Calculated properties

## clean Rh(111), surface Rh atom (bonded to 9 Rh, and to Cl of the adsorbate; level with the adsorbate-free surface's top heavy atom; one of 10 alike) beside reacted GeCl4 (split into Ge (on Rh) and 4 × Cl (on Rh)), surface coverage 1.01 nm⁻²
r²SCAN on r²SCAN+rVV10 geometries results
remark: other products may be lower
Bader charge of Rh (ground state): 0.08 e
Bader charge of Rh (with the core hole, counting its charge): -0.05 e
range of the initial-state Rh 3d5/2 shifts over the like atoms (highest less lowest): 0.18 eV